Computed values

- Sc5Ga3N8 in Cmmm: GGA-PBEsol formation energy -1.31 eV atom⁻¹
- CsIrF<sub>6</sub> in R-3m, #166: vdW-DF-C09 (remark: doubtful: the average over energy may be far from the value at the Fermi level itself, and can even change the other way) density of electronic states g(E) within roughly 0.2 eV on either side of the Fermi level 0.965 states/eV per atom